Simulation summary

According to r2SCAN+rVV10, Hf₀.₅₄Si₀.₃₉Al₀.₀₇O₀.₇₉N₀.₇₉ glass (remark: a learned potential made the glass; this method failed its lab check; its conductivities tend to be low) has a kAF (T = 300 K) of 0.701 W m⁻¹ K⁻¹ and a thermal diffusivity α at 300 K of 0.306 mm²/s. According to r2SCAN+rVV10, Si₀.₀₈C₀.₆₆H₀.₂₆ glass (density 2.274 g/cm³) (remark: a learned potential made the glass; this method failed its lab check; its conductivities tend to be low) has a kAF (T = 300 K) of 1.16 W m⁻¹ K⁻¹ and a thermal diffusivity α at 300 K of 0.607 mm²/s. At the r2SCAN+rVV10 level, Nb₂O₅-TiO₂-PbO glass (30.1 mol% TiO₂ and 19.5 mol% PbO, balance Nb₂O₅) (remark: a learned potential made the glass; this method failed its lab check; its conductivities tend to be low) shows a kAF (T = 300 K) of 0.721 W m⁻¹ K⁻¹ and a thermal diffusivity α at 300 K of 0.341 mm²/s. According to r2SCAN+rVV10, amorphous Si72Y18Al10 oxide (remark: a learned potential made the glass; this method failed its lab check; its conductivities tend to be low) has a kAF (T = 300 K) of 0.797 W m⁻¹ K⁻¹ and a thermal diffusivity α at 300 K of 0.430 mm²/s. According to r2SCAN+rVV10, Y₂O₃-Ta₂O₅-TiO₂ glass (31.2 mol% Y₂O₃ and 28.8 mol% Ta₂O₅, balance TiO₂) (remark: a learned potential made the glass; this method failed its lab check; its conductivities tend to be low) has a kAF (T = 300 K) of 0.832 W m⁻¹ K⁻¹ and a thermal diffusivity α at 300 K of 0.344 mm²/s. At the r2SCAN+rVV10 level, Si₀.₇₂Y₀.₂₈O₁.₂₈N₀.₃₈ glass (remark: a learned potential made the glass; this method failed its lab check; its conductivities tend to be low) shows a kAF (T = 300 K) of 0.801 W m⁻¹ K⁻¹ and a thermal diffusivity α at 300 K of 0.395 mm²/s. At the r2SCAN+rVV10 level, In₂O₃-Ga₂O₃-ZnO-SnO₂ glass (25.4 mol% ZnO, 16.7 mol% Ga₂O₃ and 15.9 mol% SnO₂, balance In₂O₃) (remark: a learned potential made the glass; this method failed its lab check; its conductivities tend to be low) shows a kAF (T = 300 K) of 0.804 W m⁻¹ K⁻¹ and a thermal diffusivity α at 300 K of 0.316 mm²/s. According to r2SCAN+rVV10, Zr₀.₄₅Hf₀.₃₄Y₀.₂₁O₁.₆₈N₀.₁₅ glass (remark: a learned potential made the glass; this method failed its lab check; its conductivities tend to be low) has a kAF (T = 300 K) of 0.903 W m⁻¹ K⁻¹ and a thermal diffusivity α at 300 K of 0.364 mm²/s.